First-principles data

With r2SCAN, we obtain for full-Heusler Pd2MgSb a net magnetic moment μ of 0.00 μB per atom. With r2SCAN, we obtain for Ba2NdNbO6 (C2/m) a ΔH_f of -3.31 eV atom⁻¹. With PBE, we obtain for orthorhombic ScB2C4 (Pmc21) a calculated bandgap of 0.00 eV. With r2SCAN+U fit to orders, Monte Carlo, we obtain for tetragonal NiBaOF2 (P4/mmm) a T_N from exchange constants fitted to spin-configuration energies of 236 K.